First-principles data

| Formula | Case | Functional | Remark | Result |
|---|---|---|---|---|
| amorphous InZnO_x (In/Zn = 1/2) | Zn atom (bonded to 4 O; 3.90 Å from the defect) at an O vacancy with one H 4.2 Å away (charge -1; as H on metal; the missing O was bonded to 2 In and 2 Zn; the metals nearest to the vacant site are In at 1.6 Å, Zn at 2.0 Å, Zn at 2.5 Å, In at 3.1 Å and Zn at 3.3 Å) | HSE06 on r2SCAN geometries | such values missed their lab check; a learned potential made the glass; it may ionize in a larger cell; metals trap two of the electrons, and in HSE06 such forms are almost never as stable as charge +1 | electric quadrupole interaction constant C_Q(⁶⁷Zn) 17.2 MHz |
| amorphous multicomponent oxide with In, Ga and Zn cations in a mole ratio of 1:3:6 | Zn atom (bonded to 4 O at 1.90 to 2.07 Å), defect-free, quenched sample 8 | r2SCAN with semicore states | such values missed their lab check; a learned potential made the glass | electric quadrupole interaction constant C_Q(⁶⁷Zn) -26.6 MHz |
| amorphous GaZnO_x (Ga/Zn = 1/1) | Zn atom (neighbours O at 1.89, 1.98, 1.99 and 2.20 Å; nearest metal Ga at 2.82 Å; 2.29 Å from the defect) at an O vacancy (charge +2; the missing O was bonded to 2 Ga and 1 Zn; nearest metals Ga at 1.7 Å, Ga at 2.0 Å, Zn at 2.3 Å, Ga at 2.6 Å and Ga at 2.7 Å) | LAK on r2SCAN geometries | such values missed their lab check; a learned potential made the glass | electric quadrupole interaction constant C_Q(⁶⁷Zn) 30.7 MHz; quadrupole asymmetry parameter η 0.44 |
| amorphous InZnO_x (In/Zn = 1/5) | Zn atom (bonded to 4 O; 3.73 Å from the defect) at an O vacancy (charge +2; the missing O was bonded to 4 Zn; nearest metals Zn at 1.9 Å, Zn at 2.2 Å, Zn at 2.5 Å, Zn at 2.5 Å and Zn at 3.3 Å) | HSE06 on r2SCAN geometries | such values missed their lab check; a learned potential made the glass | electric quadrupole interaction constant C_Q(⁶⁷Zn) 22.8 MHz |
| amorphous multicomponent oxide with In, Ga and Zn cations in a mole ratio of 1:1:4 | Zn atom (bonded to 4 O at 1.95 to 1.99 Å), defect-free, quenched sample 6 | r2SCAN with semicore states | such values missed their lab check; a learned potential made the glass | electric quadrupole interaction constant C_Q(⁶⁷Zn) 14.0 MHz |
| amorphous GaZnO_x (Ga/Zn = 1/5) | Zn atom (bonded to 4 O; 2.59 Å from the defect) at interstitial H (charge -1; as a hydroxyl; nearest metals Zn at 2.4 Å, Zn at 2.5 Å, Zn at 2.6 Å, Zn at 2.6 Å and Zn at 2.8 Å) | r²SCAN | such values missed their lab check; a learned potential made the glass; it may ionize in a larger cell; metals trap two of the electrons, and in HSE06 such forms are almost never as stable as charge +1; includes a lasting rearrangement of the glass | electric quadrupole interaction constant C_Q(⁶⁷Zn) 25.9 MHz; quadrupole asymmetry parameter η 0.33 |
| amorphous GaZnO_x (Ga/Zn = 1/2) | Zn atom (bonded to 3 O; to 4 O without the defect; 2.55 Å from the defect) at an O vacancy holding one H (charge +1; as H on metal; the missing O was bonded to 1 Ga and 2 Zn; nearest metals Ga at 1.8 Å, Zn at 1.9 Å, Zn at 2.6 Å, Zn at 3.4 Å and Ga at 3.4 Å) | r²SCAN | such values missed their lab check; a learned potential made the glass | electric quadrupole interaction constant C_Q(⁶⁷Zn) 52.2 MHz; quadrupole asymmetry parameter η 0.29 |
| amorphous multicomponent oxide with In, Ga and Zn cations in a mole ratio of 2:1:3 | Zn atom (bonded to 4 O; 3.61 Å from the defect) at an O vacancy (charge +2; the missing O was bonded to 2 Ga and 2 Zn; nearest metals Ga at 1.9 Å, Zn at 2.4 Å, Ga at 2.4 Å, Zn at 2.5 Å and Zn at 3.6 Å) | LAK on r2SCAN geometries | such values missed their lab check; a learned potential made the glass; includes a lasting rearrangement of the glass | electric quadrupole interaction constant C_Q(⁶⁷Zn) 29.6 MHz |
| amorphous GaZnO_x (Ga/Zn = 2/1) | Zn atom (bonded to 4 O; 3.76 Å from the defect) at an O vacancy holding one H (charge +1; as H on metal; the missing O was bonded to 3 Ga; nearest metals Ga at 1.8 Å, Ga at 1.9 Å, Ga at 2.9 Å, Ga at 3.5 Å and Zn at 3.5 Å) | r²SCAN | such values missed their lab check; a learned potential made the glass | electric quadrupole interaction constant C_Q(⁶⁷Zn) -30.6 MHz; quadrupole asymmetry parameter η 0.68 |